DFT results

We ran RPBE-D3(0) on r2SCAN+rVV10 geometries on one F atom on free-standing monolayer h-BN with a four-atom hole (one N and its three neighbours) (remark: r2SCAN+rVV10 missed the one such barrier measured; bonds of the sheet break open; partly strain, at r2SCAN+rVV10's lattice constant) and found that its energy relative to the free atom (at the transition state for passing through) is -2.39 eV, its energy relative to ½ F2 (at the transition state for passing through) is -1.41 eV and its energy relative to an adatom on the pristine sheet (at the transition state for passing through) is -0.59 eV.
We ran rev-vdW-DF2 on r2SCAN+rVV10 geometries on one Se atom on free-standing graphene with a divacancy whose 4 rim atoms each carry one H (remark: r2SCAN+rVV10 missed the one such barrier measured; partly strain, at r2SCAN+rVV10's lattice constant) and found that its energy relative to the free atom (at the transition state for passing through) is 0.60 eV.
When V adatom on free-standing O-doped 1H-WSe₂ monolayer (one upper-face Se replaced by O) is calculated with rev-vdW-DF2 on r2SCAN+rVV10 geometries (remark: the same calculation in r2SCAN+rVV10 missed its lab check; the path crosses beside the opening), the energy relative to the free atom (at the transition state for passing through) is -0.79 eV and the energy relative to an adatom on the pristine sheet (at the transition state for passing through) is 0.98 eV.